{"formula": "Ga2Al5As2Sb5", "sg": "R3m", "case": "uniaxial strain ∥ [0001]: +2.4%, transverse dimensions constant", "xc": "DFT-r2SCAN", "strain energy [meV/atom]": 5.804, "tension-positive uniaxial stress [GPa]": 2.783}